Calculated properties

With r2SCAN+rVV10, we obtain for orthorhombic RbYZnS₃ [Cmcm, orthorhombic] an effective hole mass m_h* along the direction of smallest mass of 0.37 m₀, a hole effective mass in the heaviest direction of 4.26 m₀, an energy separation between the VBM and the opposite-spin valence band edge of 0.00 eV and a VB1–VB2 splitting at the VBM of 0.14 eV.
Calculations on orthorhombic lead cyanamide [Pnma, orthorhombic] with r2SCAN+rVV10 yield an effective hole mass m_h* along the direction of smallest mass of 0.43 m₀, a hole effective mass in the heaviest direction of 2.37 m₀, an energy separation between the VBM and the opposite-spin valence band edge of 0.00 eV and a VB1–VB2 splitting at the VBM of 0.53 eV.
With r2SCAN+rVV10, we obtain for tetragonal ordered Mg₀.₅Cd₀.₅Se [P4̄m2, tetragonal] an effective hole mass m_h* along the direction of smallest mass of 0.93 m₀, a hole effective mass in the heaviest direction of 1.14 m₀, an energy separation between the VBM and the opposite-spin valence band edge of 0.00 eV and a VB1–VB2 splitting at the VBM of 0.00 eV.
With r2SCAN+U+rVV10, we obtain for rhombohedral La₂MgNiO₆ [R3̄, rhombohedral] an effective hole mass m_h* along the direction of smallest mass of 1.81 m₀, a hole effective mass in the heaviest direction of 3.70 m₀, an energy separation between the VBM and the opposite-spin valence band edge of 0.00 eV and a VB1–VB2 splitting at the VBM of 0.16 eV.